Simulation summary

| Formula | System | Method | Remark | Result |
|---|---|---|---|---|
| polar orthorhombic (Pca21) HfO2 with Y on 6.25% of the cation sites and W on 3.12% of the cation sites | stress-free, one quasi-random Hf29Y2WO64 cell | LDA | - | mean static permittivity (at fixed strain) 21.8; static permittivity along the long axis a (at fixed strain) 19.5; static permittivity along b (at fixed strain) 24.3; static permittivity along the polar axis c (at fixed strain) 21.6 |
| the reaction SiHOC(CH3)(CHC(CH3)(O))* → acac* + SiH* on Ru(10-11) | acac: acetylacetonate | harmonic transition-state theory on optB88-vdW//rev-vdW-DF2 | the same calculation in rev-vdW-DF2 missed its lab check on barriers | log10 of the forward rate constant in s⁻¹ (200 °C) 7.2; log10 of the forward rate constant in s⁻¹ (300 °C) 8.1; log10 of the forward rate constant in s⁻¹ (400 °C) 8.8 |
| amorphous mixed oxide of indium, gallium and zinc in the atomic proportions 2:1:3 | O atom (bonded to 4 In; 4.00 Å from the defect) at an O vacancy (charge 0; the missing O was bonded to 3 In and 1 Zn; nearest metals In at 1.9 Å, Zn at 2.3 Å, In at 2.4 Å, In at 2.5 Å and Zn at 2.8 Å) | r²SCAN | such values missed their lab check; a learned potential made the glass; it may ionize in a larger cell | quadrupole coupling C_Q of ¹⁷O -2.01 MHz; field-gradient asymmetry η 0.59 |
| amorphous mixed oxide of indium, gallium and zinc in the atomic proportions 2:1:2 | In atom (bonded to 4 O at 2.00 to 2.10 Å) (the higher in coupling of 2 such), defect-free quenched configuration #6 | LAK on r²SCAN geometries | such values missed their lab check, which had only other elements; a learned potential made the glass | quadrupole coupling C_Q of ¹¹⁵In 239 MHz |